Crystal; System; Theory; Remark; Result
bare (1-102)-oriented α-Al2O3 surface; "etch step *AlF + HF(g) → *AlF-F + H (on 1 O), where F is shared with Al (HF splitting its H-F bond; once the site has reacted with 1 HF), periodic slab with a lateral area of 1.22 nm²"; r2SCAN+rVV10; -; ZPE(product) − ZPE(separated reactants) 0.14 eV
amorphous Si3N4 surface with 4.3 F/nm² and 4.3 NH/nm²; etch step (*N)2(*NH)SiF + HCl(g) → (*N)(*NH)SiClF + *NH (HCl breaking the Si-N back bond (to *N)), site: Si, initial bonds: F 1.59 Å, N 1.69 Å, N 1.80 Å, N 1.84 Å, bond broken: 1.80 Å, cell area: 1.16 nm²; r2SCAN+rVV10; "a ligand bridges two atoms, which the equation doesn't show; its edge-sharing tetrahedra may be unusually reactive; one patch of a glass that a learned potential made; one site of one small amorphous model; the surface is metastable, as it has a lower form"; ZPE(product) − ZPE(separated reactants) 0.19 eV
Si0.5Ge0.5(100)-(2×1), with one Cl on each dimer atom; etch step Cl(g) → Cl (on its neighbour Si), with none of the surface's bonds parted (the first reaction of Cl• near the Si-Si back bond of (*Ge)(*GeCl)(*Si)SiCl), lateral cell area of 1.22 nm²; r2SCAN+rVV10; "its electronic state is in doubt; one random arrangement of the alloy; without the halogen atom's spin-orbit coupling"; ZPE(product) − ZPE(separated reactants) 0.01 eV
bare anatase TiO2(001); etch step Cl2(g) → Cl (on 1 O and 1 Ti) + Cl (on 1 Ti), with the surface's Ti-O parted (Cl2 breaking its Cl-Cl bond), 1.28 nm² cell; r2SCAN+rVV10; the surface is metastable, as it has a lower form; ZPE(product) − ZPE(separated reactants) 0.04 eV
clean β-Ga2O3(010); ligand transfer O* + CCl4 → O-CCl3* + Cl*, which hands Cl to a top Ga atom (originally bonded to 3 O), lateral cell area of 1.37 nm²; r2SCAN+rVV10; "includes a rearrangement of the surface; the surface is metastable, as it has a lower form"; ZPE(product) − ZPE(separated reactants) 0.05 eV
bare monoclinic ZrO2(001); etch step HF(g) → F (on 1 Zr) + H (on 1 O), with the surface's Zr-O formed, and Zr-O parted (HF splitting its H-F bond, starting over Zr and O), 1.07 nm² cell; r2SCAN+rVV10; the surface is metastable, as it has a lower form; ZPE(product) − ZPE(separated reactants) 0.11 eV
amorphous-phase SnO2; reaction Sn-O + HBr → Sn-Br + H-O of one molecule with one Sn-O bond, for cleavage of one 1.93 Å bond selected for a low transition-state energy, where the attacked Sn has 5 O neighbors and the departing O has 2 Sn neighbors, with an Sn–O–Sn angle of 128°; r2SCAN+rVV10; "a learned potential made the glass; the molecule falls apart with no barrier; the attacked bond doesn't fully break"; change in zero-point energy on reaction (from the free molecule and the empty glass) 0.19 eV
MgF2 (110); ligand transfer F* + B(CH3)3 → CH3* + BF(CH3)2, which hands CH3 to a top Mg atom (originally bonded to 5 F), lateral cell area of 1.58 nm²; r2SCAN+rVV10; the product has a lower form; zero-point vibrational energy correction to the overall reaction energy, separated reactants to separated products -0.05 eV
amorphous-phase In2O3; reaction In-O + HBr → In-Br + H-O of one molecule with one In-O bond, for one 2.24 Å bond chosen as representative, with 6 O around the In under attack and 4 In around the leaving O, at 90°, 110° and 167° to the bond; r2SCAN+rVV10; "a learned potential made the glass; other bonds change too; the molecule falls apart with no barrier; the energy may include a settling of the glass"; change in zero-point energy on reaction (from the free molecule and the empty glass) 0.19 eV
Si(111), with one OH on each top Si atom; etch step (*Si)3Si(OH) + HBr(g) → (*Si)2SiBr(OH) + *SiH (HBr breaking the Si-Si back bond), 1.15 nm² cell; r2SCAN+rVV10; -; ZPE(product) − ZPE(separated reactants) 0.08 eV
β-ZrF4(100) slab with one ZrF4 unit added; ligand transfer F* + AlCl(CH3)2 → CH3* + AlFCl(CH3), which hands CH3 to the added Zr atom (originally bonded to 6 F), lateral cell area of 1.54 nm²; r2SCAN+rVV10; "a surface atom is also pulled from its site; the product has a lower form"; zero-point vibrational energy correction to the overall reaction energy, separated reactants to separated products -0.02 eV
amorphous-phase SrTiO3; reaction Sr-O + HCl → Sr-Cl + H-O of one molecule with one Sr-O bond, one 2.48 Å bond, chosen for its low-lying saddle point, between the attacked Sr (bonded to 7 O) and the leaving O (bonded to 1 Ti and 3 Sr, at 96°, 98° and 156° to the bond); r2SCAN+rVV10; "a learned potential made the glass; other bonds change too; the molecule falls apart with no barrier; the attacked bond doesn't fully break"; change in zero-point energy on reaction (from the free molecule and the empty glass) 0.14 eV
hydrogenated a-SiCN containing 21 atom % H (Si46N32C26H28 supercell); reaction Si-H + H2 → Si-H + H2 of one molecule with one Si-H bond, local environment of one 1.49 Å bond selected for an energetically low transition state: target Si linked to 1 H, 1 N and 2 C, outgoing H to 1 Si; r2SCAN+rVV10; "the glass is a bond-switching model; this glass's gap and easiest reactions may be those of defects; an exchange, so it measures only a rearrangement of the glass"; zero-point vibrational energy correction to ΔE_rxn (from the separated molecule and glass, by-product taken out to the gas phase) 0.00 eV
otherwise pristine GaAs(001)-(2×4)β2; "reaction Ga(C2H5)2* → GaC2H5* + H* + C2H4(g) (β-hydride elimination; the group's β H atom goes to a surface As atom that is two bonds from its site) at a threefold atom at the trench's edge and the dimer atom that it bears (Ga-H and As-Ga(C2H5)2), 2.55 nm² slab cell"; r2SCAN+rVV10; the initial surface has a lower form; change in zero-point energy on reaction to the separated products -0.19 eV
otherwise uncovered (10-10) surface of GaN; reaction Cl* + H* → HCl(g) (recombinative desorption) at two top atoms that face each other across a trough (Ga-Cl and N-H), 1.32 nm² slab cell; r2SCAN+rVV10; -; change in zero-point energy on reaction to the separated products -0.16 eV
otherwise clean Ge(001)-2×1, strained by +1.5% in its plane; "reaction PH2* → PH* + H* (decomposition of an adsorbed fragment; the group's H moves to a surface Ge atom that is two bonds from its site, and its P atom bonds to a surface Ge atom that is two bonds from its site) at the two atoms of one dimer (Ge-PH2 and Ge-H), 2.64 nm² cell"; r2SCAN+rVV10; a state with two lone dangling bonds may have a lower, spin-polarized form; ZPE contribution to the reaction energy ΔE -0.02 eV